HSE06 + SOC run on ZnₓCd₁₋ₓSe (x = 0.5)/Zn₀.₂₅Cd₀.₃₁₂₅Mg₀.₄₃₇₅S₀.₇₅Se₀.₂₅ heterojunction grown on InP(001) finished: CBO (Zn₀.₂₅Cd₀.₃₁₂₅Mg₀.₄₃₇₅S₀.₇₅Se₀.₂₅ relative to Zn₀.₅Cd₀.₅Se) = 0.457 eV, VBO (Zn₀.₅Cd₀.₅Se relative to Zn₀.₂₅Cd₀.₃₁₂₅Mg₀.₄₃₇₅S₀.₇₅Se₀.₂₅) = 0.599 eV, calculated energy gap of Zn₀.₅Cd₀.₅Se = 1.75 eV, calculated energy gap of Zn₀.₂₅Cd₀.₃₁₂₅Mg₀.₄₃₇₅S₀.₇₅Se₀.₂₅ = 2.81 eV
r2SCAN+rVV10 with HSE06 band edges run on P-3m1 CaMg₂Sb₂ (0001)/I-42d copper indium sulfide (110) heterojunction finished: VBO (CaMg₂Sb₂ relative to CuInS₂) = 0.737 eV, CBO (CaMg₂Sb₂ relative to CuInS₂) = 0.723 eV
r2SCAN+rVV10 with HSE06 band edges run on P6₃/mmc zinc (0001)/F-43m indium antimonide (110) interface (remark: this method failed a lab check: a barrier's change between two metals on one substrate) finished: barrier height Φ_Bn = -0.159 eV, barrier height Φ_Bp = 0.248 eV
r²SCAN run on Cu with Be in solid solution (600 K) finished: GB segregation free energy = -0.409 eV, GB segregation energy at the energetically preferred site = -0.595 eV, lattice volume expansion per solute atom = -2.80 Å3
r2SCAN+rVV10 with HSE06 band edges run on lead iodide/MoₓW₁₋ₓTe₂ (x = 0.5) bilayer (remark: this method failed a lab check: barrier for holes) finished: VBO (Mo₀.₅W₀.₅Te₂ relative to PbI₂) = 1.88 eV
r2SCAN+rVV10 run on film of F-43m zinc sulfide (110) on Pnma yttrium orthoaluminate (001) finished: interface separation energy = 1.43 J/m2, shortest interfacial contact distance = 2.01 Å, interface dipole potential step ΔV = 0.888 eV
r2SCAN+rVV10 with HSE06 band edges run on Fm-3m Al(110) on C2/m GaTe(20-1) (remark: this method failed a lab check: a barrier's change between two metals on one substrate) finished: barrier height Φ_Bn = 0.646 eV, barrier height Φ_Bp = 1.00 eV [experiment: Al on GaTe: Schottky barrier for holes = 0.72 eV ((0001) face, laterally homogeneous contact)]
HSE06 + SOC run on In0.3125Al0.3125Ga0.375As0.25P0.75/Al0.0625Ga0.9375As on Al0.25Ga0.75As(001) finished: CBO (Al₀.₀₆₂₅Ga₀.₉₃₇₅As relative to In₀.₃₁₂₅Al₀.₃₁₂₅Ga₀.₃₇₅As₀.₂₅P₀.₇₅) = -0.221 eV, VBO (In₀.₃₁₂₅Al₀.₃₁₂₅Ga₀.₃₇₅As₀.₂₅P₀.₇₅ relative to Al₀.₀₆₂₅Ga₀.₉₃₇₅As) = -0.427 eV, calculated energy gap of In₀.₃₁₂₅Al₀.₃₁₂₅Ga₀.₃₇₅As₀.₂₅P₀.₇₅ = 2.02 eV, calculated energy gap of Al₀.₀₆₂₅Ga₀.₉₃₇₅As = 1.37 eV
r2SCAN+rVV10 run on germanium selenide/zirconium trisulfide bilayer (remark: unreliable, as it has next to no gap) finished: E_b = 17.6 meV/Å^2, interface spacing = 3.35 Å, potential step due to the interface dipole = 0.0448 eV
r2SCAN+rVV10 run on film of P4₂/mnm zinc antimonate (100) on Pm-3m barium stannate (100) finished: interface separation energy = 1.32 J/m2, shortest interfacial contact distance = 1.90 Å, interface dipole potential step ΔV = 1.44 eV
r2SCAN+rVV10 with HSE06 band edges run on Cmcm yttrium monosilicide (010)/I4₁/amd calcium chromate (100) interface (remark: this method failed a lab check: a barrier's change between two metals on one substrate) finished: barrier height Φ_Bn = 0.196 eV, barrier height Φ_Bp = 3.36 eV
r2SCAN+rVV10 run on film of P2₁/c Pd₇Se₂ (001) on P-43m copper tantalum selenide (100) (remark: this method failed a lab check: work of separation) finished: interface separation energy = 1.29 J/m2
r2SCAN+rVV10 run on P4/nmm CuMnAs(001) on F-43m LiAlSi(100) finished: shortest interfacial contact distance = 2.36 Å, interface dipole potential step ΔV = -0.0239 eV
r2SCAN+rVV10 run on film of R-3m PtCoO₂ (01-12) on Cmce BaB₂Se₆ (001) finished: shortest interfacial contact distance = 2.45 Å, interface dipole potential step ΔV = -0.449 eV
r2SCAN+rVV10 run on C2/c LuNbO4(010) on R-3m Cs2O(0001) finished: interface separation energy = 0.361 J/m2, shortest interfacial contact distance = 3.29 Å, interface dipole potential step ΔV = 2.16 eV
r2SCAN+rVV10 with HSE06 band edges run on Pnma antimony trisulfide (100)/I4₁/a barium tungstate (001) heterojunction finished: VBO (Sb₂S₃ relative to BaWO₄) = 2.44 eV, CBO (Sb₂S₃ relative to BaWO₄) = -1.99 eV
r2SCAN+rVV10 run on film of Imm2 SrSi₆N₈ (100) on Pm-3m barium stannate (100) finished: interface separation energy = 2.08 J/m2, shortest interfacial contact distance = 1.65 Å, interface dipole potential step ΔV = 2.19 eV
r²SCAN run on EuAu₄Si₂ in Cmmm finished: bulk elastic modulus = 105 GPa
r2SCAN+rVV10 with HSE06 band edges run on I-42m Cu₂CdGeTe₄ (001)/Fd-3m germanium (100) heterojunction finished: VBO (Cu₂CdGeTe₄ relative to Ge) = -0.320 eV, CBO (Cu₂CdGeTe₄ relative to Ge) = -0.466 eV
r2SCAN+rVV10 with HSE06 band edges run on Fm-3m gold (111)/P3₁21 gallium phosphate (0001) interface (remark: this method failed a lab check: a barrier's change between two metals on one substrate) finished: barrier height Φ_Bn = 3.21 eV, barrier height Φ_Bp = 3.50 eV
r²SCAN run on Sr2PdSn6 in P-3m1 finished: W_ad on MgO(001) (r2SCAN) = 0.24 J/m2, interface energy with MgO(001) (r2SCAN) = 1.28 J/m2, W_adh/(2γ_film) on MgO(001) calculated with r²SCAN = 0.28
r2SCAN+rVV10 with HSE06 band edges run on F-43m gallium arsenide (100)/I4/mmm Ba₃In₂O₆ (001) heterojunction finished: VBO (GaAs relative to Ba₃In₂O₆) = 2.11 eV, CBO (GaAs relative to Ba₃In₂O₆) = 1.30 eV
r2SCAN+rVV10 run on Fd-3m Si(110) on C2/m SrBi2O4(100) finished: interface separation energy = 0.725 J/m2, shortest interfacial contact distance = 1.62 Å, interface dipole potential step ΔV = 1.69 eV
r2SCAN+rVV10 run on film of P-3m1 platinum ditelluride (0001) on R3m Sb₂TeSe₂ (0001) (remark: this method failed a lab check: work of separation) finished: interface separation energy = 0.385 J/m2